Computed values

DFT-HSE06 run on interstitial H near the interface of amorphous HfO2 on amorphous SiO2, 3.4 Å into the amorphous SiO2 from interface 1, bonded to 1 O at charge +1, bonded to 1 Si at charge -1 (remark: one site in one model; a metastable level; this method missed its lab check; includes rebonding) finished: vertical transition level relative to the a-HfO2 valence band maximum, q = 0 → -1 = 4.95 eV, E_relax after vertical transition (0 → -1) = 2.89 eV, 1D configuration coordinate offset ΔQ, charge states 0/-1 = 6.5 amu^½ Å